Formula & Symmetry & Method & Result \\
\hline
Ta2RhPt & I4/mmm & r2SCAN & plasma energy ħω_p 6.94 eV; √⟨v_F²⟩ 6.75 ×10⁵ m/s; ρ·λ 7.38 ×10⁻¹⁶ Ω m²; minimum plasma frequency 6.76 eV; largest principal plasma frequency 7.27 eV; figure of merit ρλ along the optimal transport axis 7.33 ×10⁻¹⁶ Ω m² \\
Fr$_{4}$ZnSb$_{2}$ & R$\bar{3}$m, #166 & r²SCAN+rVV10 & average Fr Bader charge 0.68 e; average Zn Bader charge -0.10 e; average Sb Bader charge -1.32 e \\
Cs$_{3}$AgF$_{5}$ & P4/mbm, #127 & r2SCAN & μ_0M_s 0.055 T \\
MgHg$_{2}$F$_{6}$ & P4$_{2}$/mnm, #136 & r²SCAN shifted to the HSE06 gap & direct absorption onset at α = 1 μm⁻¹ 4.38 eV; calculated onset–gap separation (E$_{onset}$ − E$_{gap}$) 0.80 eV; direct absorption onset at α = 10 μm⁻¹ 5.32 eV; direct absorption coefficient at 589 nm 0.00 per μm; limiting efficiency of a 0.5-micrometre-thick solar cell based on the direct absorption spectrum 0.0 % \\
AgSe$_{6}$I$_{2}$ & P$\bar{1}$, #2 & r²SCAN+rVV10 & DOS(E$_{F}$) (with SOC) 0.55 per eV per atom \\
Cs$_{2}$ThSnTe$_{4}$ & P2/m, #10 & r²SCAN+rVV10 & energy separation between the two highest valence bands 0.64 eV \\
SnBF$_{4}$ & P2$_{1}$/c, #14 & r2SCAN & calculated electronic band gap E$_{g}$ with SOC included 0.22 eV \\
SrIBr$_{2}$ & C2/m, #12 & HSE06 & calculated VBM–CBM gap 2.73 eV \\
Sr$_{2}$RhRuO$_{8}$ & P1, #1 & r2SCAN & elastic constant C$_{44}$ 44.9 GPa; elastic constant C$_{55}$ 33.1 GPa; elastic constant C$_{66}$ 31.8 GPa; elastic constant C$_{14}$ 5.3 GPa; elastic constant C$_{15}$ 0.6 GPa; elastic constant C$_{16}$ 10.9 GPa \\
Hf$_{3}$CuO & Cmcm, #63 & r2SCAN & elastic constant C$_{11}$ 285 GPa; elastic constant C$_{12}$ 127 GPa; elastic constant C$_{13}$ 103 GPa; elastic constant C$_{22}$ 254 GPa; elastic constant C$_{23}$ 115 GPa; elastic constant C$_{33}$ 298 GPa \\
BaSrSn4 & F-43m & r2SCAN & volume per atom 31.8 A^3/atom \\
Zr2BS & R-3m & r2SCAN & plasma energy ħω_p 4.92 eV; √⟨v_F²⟩ 7.08 ×10⁵ m/s; ρ·λ 14.4 ×10⁻¹⁶ Ω m²; minimum plasma frequency 2.91 eV; largest principal plasma frequency 5.67 eV; figure of merit ρλ along the optimal transport axis 10.9 ×10⁻¹⁶ Ω m² \\